Q: What does PBEsol give for Ag<sub>4</sub>MgP<sub>2</sub> (No. 136)?
A: The elastic constant C33 is 132.5 GPa, the elastic constant C44 is 26.75 GPa, the Poisson's ratio (Hill average) is 0.372, the longitudinal speed of sound in a polycrystal is 4.280 km/s, the transverse speed of sound in a polycrystal is 1.932 km/s and the elastic Debye temperature is 248.3 K.

Q: What does PBEsol give for Ge<sub>2</sub>Ir<sub>3</sub>Ni<sub>3</sub>Si (No. 189)?
A: The elastic constant C33 is 338.4 GPa, the elastic constant C44 is 91.59 GPa, the Poisson's ratio (Hill average) is 0.380, the longitudinal speed of sound in a polycrystal is 4.930 km/s, the transverse speed of sound in a polycrystal is 2.172 km/s and the elastic Debye temperature is 313.4 K.